## CaNi2O4 (Cmcm)
r²SCAN+U results
mean Bader charge (Ca): 1.57 e
mean Bader charge (Ni): 1.43 e
mean Bader charge (O): -1.11 e

## Y7Rh2S2 (Imm2)
r2SCAN results
mean Bader charge (Y): 1.30 e
mean Bader charge (Rh): -2.90 e
mean Bader charge (S): -1.66 e

## K2EuIO6 (Fm-3m)
r2SCAN results
mean Bader charge (K): 0.85 e
mean Bader charge (Eu): 2.15 e
mean Bader charge (I): 3.70 e
mean Bader charge (O): -1.26 e

## AuF4 (Fdd2)
r2SCAN results
mean Bader charge (Au): 1.92 e
mean Bader charge (F): -0.48 e

## NaVBr4 (P-1)
r²SCAN+U+rVV10 results
mean Bader charge (Na): 0.86 e
mean Bader charge (V): 1.63 e
mean Bader charge (Br): -0.62 e

## Cu2InSeS2 (Cc)
r2SCAN results
mean Bader charge (Cu): 0.55 e
mean Bader charge (In): 1.25 e
mean Bader charge (Se): -0.65 e
mean Bader charge (S): -0.85 e

## La2NiGa2 (C2/m)
r2SCAN results
mean Bader charge (La): 1.31 e
mean Bader charge (Ni): -0.89 e
mean Bader charge (Ga): -0.86 e

## Sc4SbS3 (P63/mmc)
r2SCAN results
mean Bader charge (Sc): 1.60 e
mean Bader charge (Sb): -1.49 e
mean Bader charge (S): -1.63 e

## Cs2RbKI4 (P2/m)
r²SCAN+rVV10 results
mean Bader charge (Cs): 0.81 e
mean Bader charge (Rb): 0.82 e
mean Bader charge (K): 0.84 e
mean Bader charge (I): -0.82 e

## SrHg4F10 (I4/m)
r2SCAN results
mean Bader charge (Sr): 1.72 e
mean Bader charge (Hg): 1.37 e
mean Bader charge (F): -0.72 e

## Fe2Ni8Si (C2/m)
r2SCAN results
mean Bader charge (Fe): 0.44 e
mean Bader charge (Ni): -0.15 e
mean Bader charge (Si): 0.35 e

## IrSbS (Pbca)
r2SCAN results
mean Bader charge (Ir): -0.22 e
mean Bader charge (Sb): 0.80 e
mean Bader charge (S): -0.59 e